Computed values

We ran PBE+D3(BJ) on Mo3ReS8 (P-6m2, no. 187) (pressure: 2 GPa) and found that its cell volume per atom is 16.5 Å³ per atom. When KNaFeF4 (Amm2, no. 38) is calculated with PW91, the magnetic moment per atom is 0.00 μB per atom. We ran PBE on indium niobate (P-4m2, no. 115) and found that its calculated band-gap energy is 2.05 eV. When W3Mo5N8 (P3m1, no. 156) (ε_biax = +1% in the (0001) plane) is calculated with PBE, the cell volume per atom is 10.3 Å³ per atom. When TaCoIr (Imma) is calculated with r2SCAN (remark: doubtful: it includes the strain energy of another functional's geometry), the E_f is -0.30 eV atom⁻¹. When AlB5N6 (P-62m) (+3% uniaxial strain along [1-100]) is calculated with r2SCAN+D3(BJ), the mean transverse strain ε_trans is -0.605 %. We ran MACE-MPA-0 (machine-learned potential) on kappa-AlCo3C (Pm-3m) and found that its VRH shear modulus G is 99.81 GPa, its Young's modulus E in the Hill approximation is 259.6 GPa, its elastic stiffness constant C11 is 419.0 GPa, its elastic stiffness constant C12 is 116.0 GPa, its elastic stiffness constant C44 is 75.03 GPa and its ν (Hill average) is 0.301. We ran PBE on NaInH4 (R-3m, no. 166) and found that its ρ_calc is 3.382 g/cm³, its mean distance to the closest neighbouring atom is 2.055 Å, its lattice parameter a is 3.871 Å, its unit-cell parameter c is 16.10 Å and its mean first-shell distance at the H site is 2.363 Å. When FeCoPt2 (Fm-3m, no. 225) is calculated with r2SCAN (remark: not the ground state), the magnetic moment per atom is 1.50 μB per atom. When HfTiTa2Si8 (Pm, no. 6) is calculated with PET-OMAD-S (machine-learned potential), the lowest zone-center optical phonon frequency (negative if imaginary) is 100.0 1/cm. We ran PBE on Ag3CuCl2Br2 (R-3m, no. 166) (pressure: 3 GPa) and found that its volume strain ε_V is -5.666 %. When CsLiSnN2 (P-4m2, no. 115) (ε_biax = -0.5% in the (001) plane) is calculated with PBEsol, the ΔE vs. the undeformed cell is 0.471 meV atom⁻¹ and the mean biaxial stress (tension positive) is -0.676 GPa.